{"formula": "WTi3O8", "sg": "Immm", "xc": "GGA-PBEsol", "average DOS within approximately ±0.4 eV of the Fermi level [states/eV per atom]": 0.519, "spin polarization around the Fermi energy [%]": 13.50, "maximum spin magnetic moment on a single atom [μ_B]": 0.314}
{"formula": "Nb2VSiGe5", "sg": "C2", "xc": "PET-MAD-S 1.6 (machine-learned potential)", "remark": "without LO-TO splitting", "maximum zone-center phonon frequency (no LO-TO splitting) [cm^-1]": 357}
{"formula": "SrPbCu2As2", "sg": "P-3m1", "case": "at the lattice parameters of SrCaCu2As2", "xc": "r²SCAN", "mean nearest-neighbor separation [Å]": 2.666, "Pb-site bond length averaged over the 12 nearest neighbours [Å]": 3.155}
{"formula": "Ba2UMnS6", "sg": "Fm-3m", "case": "uniaxially strained by +1.5% along [110], zero transverse strain", "xc": "LDA+U", "maximum spin magnetic moment on a single atom [μ_B]": 4.140}
{"formula": "TiMoFe", "sg": "Imma", "case": "at the lattice parameters of ScMoFe", "xc": "PBEsol+DMFT", "calculated energy gap [eV]": 0.00}
{"formula": "ordered In2Se0.5S0.5", "sg": "R-3m", "case": "at p = 1 GPa", "xc": "GGA-PBEsol", "average DOS within approximately ±0.4 eV of the Fermi level [states/eV per atom]": 0.357}
{"formula": "FePtPd3Ir3", "sg": "Pmm2", "case": "up-up-down spin configuration", "xc": "LDA", "net magnetization [Bohr magnetons per atom]": 0.12}
{"formula": "BaYAlO4", "sg": "Imma", "xc": "GGA-PBEsol", "average volume per atom [Å³/atom]": 14.5}
{"formula": "MgCuAgZn6", "sg": "Cm", "case": "-0.75% biaxial strain in the (010) plane", "xc": "SevenNet-l3i5 (machine-learned potential)", "strain energy [meV per atom]": 0.328, "direction-averaged in-plane stress σ_ip (positive for tension) [GPa]": -0.472}
{"formula": "Ba3FeSn2O9", "sg": "P-3m1", "xc": "r²SCAN", "average DOS within approximately ±0.4 eV of the Fermi level [states/eV per atom]": 0.111, "spin polarization around the Fermi energy [%]": 83.74, "maximum spin magnetic moment on a single atom [μ_B]": 3.519}
{"formula": "Mg2Hg2SSe3", "sg": "R3m", "xc": "GGA-PBEsol", "E_form [eV atom⁻¹]": -0.73}
{"formula": "ThTlCuSe3", "sg": "Cmcm", "xc": "MACE-MPA-0 (machine-learned potential)", "E_form [eV atom⁻¹]": -1.08}